Calculated properties

DD-PBE0 on HSE06 geometries gives a pair made of Ti substituting for Al and O substituting for N in aluminum nitride (AlN) (charge +1, spin 1/2, about Cs symmetry, nucleus: N with 3 Al at 1.88 to 1.89 Å and 1 Ti at 2.07 Å, 2.07 Å from the atom with the most spin) an isotropic ¹⁴N hyperfine coupling a of -3.05 MHz, an axial ¹⁴N hyperfine coupling b (A∥ = a + 2b) of 1.51 MHz, a quadrupole coupling eQVzz/h of ¹⁴N of 0.27 MHz and a net spin on the atom (in its Voronoi cell) of 0.030 electrons. DD-PBE0 on HSE06 geometries gives a pair made of a N monovacancy and Be substituting for Ga in gallium nitride (GaN) (charge +1, spin 1/2, about C3v symmetry, nucleus: N with 1 Be at 1.71 Å and 3 Ga at 1.94 to 1.97 Å, 3.3 Å from the atom with the most spin, mean of 3 alike) (remark: this charge is never the stable one) an isotropic ¹⁴N hyperfine coupling a of 1.50 MHz, an axial ¹⁴N hyperfine coupling b (A∥ = a + 2b) of 0.35 MHz, a quadrupole coupling eQVzz/h of ¹⁴N of -0.83 MHz and a net spin on the atom (in its Voronoi cell) of 0.007 electrons. r2SCAN on HSE06 geometries predicts that a B monovacancy in hexagonal boron nitride (at the measured lattice, charge 0, spin 1/2, about C2v symmetry, nucleus: N with 2 B at 1.40 to 1.41 Å, with the most spin, mean of 2 alike) (remark: may be spin-contaminated; in a test radical the isotropic part was over 25% off the all-electron value) has an isotropic ¹⁴N hyperfine coupling a of 90.7 MHz and an axial ¹⁴N hyperfine coupling b (A∥ = a + 2b) of 38.8 MHz.